DFT results

[r²SCAN] Ba2NdRuO6 (No. 225): field gradient Vzz (Ba) = 0.163 ×10²¹ V/m², field gradient's asymmetry (Ba) = 0.00, quadrupole coupling size (Ba) = 0.932 MHz, highest NQR line (Ba) = 0.466 MHz, field gradient Vzz (Ru) = 0.026 ×10²¹ V/m², field gradient's asymmetry (Ru) = 0.00
[r²SCAN] YCo3Ni2 (No. 191): field gradient Vzz (Ni) = 0.07 ×10²¹ V/m², field gradient's asymmetry (Ni) = 0.00, quadrupole coupling size (Ni) = 0.261 MHz, highest NQR line (Ni) = 0.131 MHz